CuIrS2 (space group R-3m) was studied in r2SCAN shifted to the HSE06 gap, where its computed excess of the optical onset over the energy gap equals 0.28 eV, its direct optical absorption onset E$_{onset}$ at 10 μm⁻¹ equals 2.56 eV, its direct absorption coefficient at 589 nm equals 0.00 per μm and its ideal PCE at 0.5 μm absorber thickness (direct transitions only) equals 13.8 %. Within r2SCAN shifted to the HSE06 gap, Ag$_{2}$HgGeS$_{4}$ (space group I$\bar{4}$2m, no. 121) is found to have a computed excess of the optical onset over the energy gap of 0.03 eV, a direct optical absorption onset E$_{onset}$ at 10 μm⁻¹ of 2.55 eV, a direct absorption coefficient at 589 nm of 6.4 per μm and an ideal PCE at 0.5 μm absorber thickness (direct transitions only) of 31.5 %. Within r2SCAN shifted to the HSE06 gap, Cu2CoGeSe4 (space group I-4) is found to have a computed excess of the optical onset over the energy gap of 0.19 eV, a direct optical absorption onset E$_{onset}$ at 10 μm⁻¹ of 1.70 eV, a direct absorption coefficient at 589 nm of 40 per μm and an ideal PCE at 0.5 μm absorber thickness (direct transitions only) of 27.0 %. Within r2SCAN shifted to the HSE06 gap, Li4RhHfO6 (space group C2) is found to have a computed excess of the optical onset over the energy gap of 0.05 eV, a direct optical absorption onset E$_{onset}$ at 10 μm⁻¹ of 1.86 eV, a direct absorption coefficient at 589 nm of 30 per μm and an ideal PCE at 0.5 μm absorber thickness (direct transitions only) of 18.8 %. Tl2Sr2US6 (thallium strontium uranium sulfide) (space group C2/m) was studied in r2SCAN+rVV10 shifted to the HSE06 gap, where its computed excess of the optical onset over the energy gap equals 0.44 eV, its direct optical absorption onset E$_{onset}$ at 10 μm⁻¹ equals 2.90 eV, its direct absorption coefficient at 589 nm equals 0.00 per μm and its ideal PCE at 0.5 μm absorber thickness (direct transitions only) equals 8.7 %. CsGdCrS$_{3}$ (space group Cmcm, no. 63) was studied in r2SCAN+rVV10 shifted to the HSE06 gap, where its computed excess of the optical onset over the energy gap equals 0.08 eV, its direct optical absorption onset E$_{onset}$ at 10 μm⁻¹ equals 3.58 eV, its direct absorption coefficient at 589 nm equals 0.00 per μm and its ideal PCE at 0.5 μm absorber thickness (direct transitions only) equals 15.7 %. Within r2SCAN+rVV10 shifted to the HSE06 gap, Ti3Sn5S12 (space group Pm) is found to have a computed excess of the optical onset over the energy gap of 0.20 eV, a direct optical absorption onset E$_{onset}$ at 10 μm⁻¹ of 1.87 eV, a direct absorption coefficient at 589 nm of 35 per μm and an ideal PCE at 0.5 μm absorber thickness (direct transitions only) of 24.8 %. Within r2SCAN+rVV10 shifted to the HSE06 gap, Cs$_{2}$NbBrCl$_{6}$ (space group P$\bar{1}$, no. 2) is found to have a computed excess of the optical onset over the energy gap of 0.05 eV, a direct optical absorption onset E$_{onset}$ at 10 μm⁻¹ of 1.69 eV, a direct absorption coefficient at 589 nm of 14 per μm and an ideal PCE at 0.5 μm absorber thickness (direct transitions only) of 21.7 %. Na$_{3}$Cr$_{2}$PuS$_{6}$ (space group C2/m, no. 12) was studied in r2SCAN shifted to the HSE06 gap, where its computed excess of the optical onset over the energy gap equals 0.41 eV, its direct optical absorption onset E$_{onset}$ at 10 μm⁻¹ equals 2.13 eV, its direct absorption coefficient at 589 nm equals 6.9 per μm and its ideal PCE at 0.5 μm absorber thickness (direct transitions only) equals 18.6 %. Within r2SCAN+rVV10 shifted to the HSE06 gap, GeAs$_{2}$Te$_{4}$ (space group R$\bar{3}$m, no. 166) is found to have a computed excess of the optical onset over the energy gap of 0.23 eV, a direct optical absorption onset E$_{onset}$ at 10 μm⁻¹ of 0.80 eV, a direct absorption coefficient at 589 nm of 140 per μm and an ideal PCE at 0.5 μm absorber thickness (direct transitions only) of 10.9 %. LaScSe$_{3}$ (space group Pnma, no. 62) was studied in r2SCAN+rVV10 shifted to the HSE06 gap, where its computed excess of the optical onset over the energy gap equals 1.34 eV, its direct optical absorption onset E$_{onset}$ at 10 μm⁻¹ equals 2.47 eV, its direct absorption coefficient at 589 nm equals 2.7 per μm and its ideal PCE at 0.5 μm absorber thickness (direct transitions only) equals 5.7 %. Within r2SCAN shifted to the HSE06 gap, Ac$_{2}$In(SH)S$_{4}$ (space group Cmc2$_{1}$, no. 36) is found to have a computed excess of the optical onset over the energy gap of 0.28 eV, a direct optical absorption onset E$_{onset}$ at 10 μm⁻¹ of 3.77 eV, a direct absorption coefficient at 589 nm of 0.00 per μm and an ideal PCE at 0.5 μm absorber thickness (direct transitions only) of 10.2 %.